Calculations on MgZr4Zn [P4/mmm, No. 123] with DFT-r2SCAN yield an average Bader volume of Mg of 12.1 Å3, an average Bader volume of Zr of 24.2 Å3 and an average Bader volume of Zn of 20.9 Å3.